Within DFT (r2SCAN), Sc2Zr in #12 is found to have a calculated density of 4.13 g/cm3, a ΔE vs. competing phases of 5 meV/atom, an energy of cohesion of 4.58 eV atom⁻¹ and a D(EF) of 0.81 per eV per atom. LiMnTiO4 in #15 was studied in r2SCAN+U, where its calculated density equals 3.89 g/cm3 and its ΔE vs. competing phases equals 26 meV/atom. Within DFT (r2SCAN), AgCu2PSe4 in #121 is found to have a calculated density of 5.55 g/cm3, a ΔE vs. competing phases of 0 meV/atom and an energy of cohesion of 3.21 eV atom⁻¹. Within DFT (r2SCAN), Sc6VO12 in #148 is found to have a calculated density of 4.07 g/cm3, a ΔE vs. competing phases of 98 meV/atom, an energy of cohesion of 6.73 eV atom⁻¹ and a D(EF) of 0.43 per eV per atom. Within DFT (r2SCAN), La2PtZn in #11 is found to have a calculated density of 8.49 g/cm3, a ΔE vs. competing phases of 23 meV/atom, an energy of cohesion of 4.54 eV atom⁻¹ and a D(EF) of 0.71 per eV per atom. Within DFT (r2SCAN), Sc2Zr3N4 in #12 is found to have a calculated density of 5.87 g/cm3, a ΔE vs. competing phases of 57 meV/atom, an energy of cohesion of 6.75 eV atom⁻¹ and a D(EF) of 0.36 per eV per atom. Within DFT (r2SCAN), RbInTe2 in #140 is found to have a calculated density of 5.06 g/cm3, a ΔE vs. competing phases of -65 meV/atom and an energy of cohesion of 2.83 eV atom⁻¹. Within r2SCAN+rVV10, FeGa2Al6 in P-62m is found to have a calculated density of 4.30 g/cm3, a ΔE vs. competing phases of 53 meV/atom, an energy of cohesion of 3.77 eV atom⁻¹ and a D(EF) of 0.23 per eV per atom. Within r2SCAN+rVV10, AgIn3As2Te2 in #115 is found to have a calculated density of 5.80 g/cm3, a ΔE vs. competing phases of 10 meV/atom and an energy of cohesion of 3.11 eV atom⁻¹. TaRhP in #62 was studied in DFT (r2SCAN), where its calculated density equals 12.40 g/cm3, its ΔE vs. competing phases equals 35 meV/atom, its energy of cohesion equals 6.42 eV atom⁻¹ and its D(EF) equals 0.56 per eV per atom. La6TcO12 in #148 was studied in DFT (r2SCAN), where its calculated density equals 6.15 g/cm3, its ΔE vs. competing phases equals 6 meV/atom and its energy of cohesion equals 6.64 eV atom⁻¹. Within r2SCAN+rVV10, LiSr2AlGe2 in #72 is found to have a calculated density of 4.09 g/cm3, a ΔE vs. competing phases of -61 meV/atom, an energy of cohesion of 3.54 eV atom⁻¹ and a D(EF) of 0.04 per eV per atom.